Calculated properties

clean c-TaN(100) with a distorted structure, surface Ta atom (bonded to H and 5 N; 0.5 Å below the adsorbate-free surface's top heavy atom; one of 3 alike) beside reacted trisilylamine (split into SiH2 (on N and Ta), 3 × H (on Ta) and H4NSi2 (on N and Ta)), adsorbate coverage of 0.65 per nm² by r²SCAN on r²SCAN+rVV10 geometries (remark: the thin slab distorts; the surface is metastable, as it has a lower form; other products may be lower) → Ta Bader charge (ground state) 1.88 e, Bader atomic charge q(Ta) in the core-hole final state, hole charge counted 1.34 e, range of initial-state Ta 4f7/2 core-level shifts among like atoms (max − min) 0.36 eV